Computed values

clean α-Al2O3(0001) surface, F atom (bonded to Mo; F-Mo 1.85 Å) of intact adsorbed MoF6, surface coverage 0.73 nm⁻² | r²SCAN ΔSCF on r²SCAN+rVV10 geometries (remark: its lab check passed, but had no case like this; partly dissociated, with a bond stretched by over 18%; at best metastable, as a reacted form is lower; a bond of the surface opens; less sure, as electrons probably drifted into a level that the hole pulls down; a charge-transfer final state, so the main line may lie higher) | F 1s XPS binding energy referred to the vacuum level of the surface before adsorption and calibrated to a single measured peak 689.86 eV